{"formula": "HfGeSiN₄", "sg": "I2₁2₁2₁, #24", "xc": "HSE06@PBE", "calculated lowest direct band-gap energy E_dir [eV]": 4.346}